crystal; symmetry; case; functional; remark; result
MnHf₂CrZr₂; Cmcm; -; HSE06; doubtful: it relaxed to a cell whose proportions differ from the given one's by over 8%; density of states within about 0.4 eV of the Fermi level 0.712 states/eV per atom
C10Br22; P-1; -0.8% biaxial strain in the (100) plane; r2SCAN+D3(BJ); -; "density of states within about 0.4 eV of the Fermi level 0.161 states/eV per atom; energy relative to the unstrained cell 0.250 meV/atom; mean in-plane stress, positive in tension -0.166 GPa"
Y₆As₂Sb₃Bi; C2/m; -1.5% biaxial strain in the (001) plane; PBEsol; -; "density of states within about 0.4 eV of the Fermi level 0.172 states/eV per atom; energy relative to the unstrained cell 4.849 meV/atom; mean in-plane stress, positive in tension -1.886 GPa"
ordered Hf₀.₅Ti₀.₅ZrO; Pm; Pm order with 62% unlike pairs; HSE06; -; density of states within about 0.4 eV of the Fermi level 0.249 states/eV per atom
In₉Ir₂Sr; P6/mmm; -1.2% biaxial strain in the (11-20) plane; r²SCAN; -; "density of states within about 0.4 eV of the Fermi level 0.254 states/eV per atom; energy relative to the unstrained cell 2.453 meV/atom; mean in-plane stress, positive in tension -1.301 GPa"
AuSbAs; P2₁3; at 1 GPa; r²SCAN; -; density of states within about 0.4 eV of the Fermi level 0.383 states/eV per atom
Zr5Se6Te4; P-3m1; -0.5% biaxial strain in the (0001) plane; r²SCAN; -; density of states within about 0.4 eV of the Fermi level 0.228 states/eV per atom
vanadium pentasulfide (V₂S₅); P2₁/m; -; rev-vdW-DF2; -; density of states within about 0.4 eV of the Fermi level 0.255 states/eV per atom
Sn₃WSe₈; P2/m; -; v2-sregTM; -; density of states within about 0.4 eV of the Fermi level 0.269 states/eV per atom
MgNi2O4; Fd-3m; -; PBEsol; -; "density of states within about 0.4 eV of the Fermi level 0.524 states/eV per atom; spin polarisation near the Fermi level 90.89 %; largest spin moment on one atom 0.773 μB"
CuPdRh₆; C2/m; +1.5% biaxial strain in the (001) plane, other dimensions held; PBEsol; -; "density of states within about 0.4 eV of the Fermi level 1.407 states/eV per atom; energy relative to the unstrained cell 11.15 meV/atom; mean in-plane stress, positive in tension 8.412 GPa"
six-layer hexagonal barium ruthenate; -; -; PBEsol; -; density of states within about 0.4 eV of the Fermi level 0.651 states/eV per atom
HfPbLaAs₃; P2₁/m; -; vdW-DF3-opt1; -; density of states within about 0.4 eV of the Fermi level 0.374 states/eV per atom
Tl₆Co₅Mn; Cmmm; +2% biaxial strain in the (001) plane, other dimensions held; PBEsol; -; "density of states within about 0.4 eV of the Fermi level 1.049 states/eV per atom; spin polarisation near the Fermi level -48.16 %; largest spin moment on one atom 3.671 μB; energy relative to the unstrained cell 8.900 meV/atom; mean in-plane stress, positive in tension 4.066 GPa"
ordered Ta₀.₂₅Nb₀.₇₅W₀.₅Mo₁.₅; Immm; at 9 GPa; PBEsol; -; density of states within about 0.4 eV of the Fermi level 0.492 states/eV per atom
InCdPt₁₀; Cmmm; +1.6% biaxial strain in the (001) plane, other dimensions held; PBEsol; -; "density of states within about 0.4 eV of the Fermi level 0.895 states/eV per atom; energy relative to the unstrained cell 12.00 meV/atom; mean in-plane stress, positive in tension 7.437 GPa"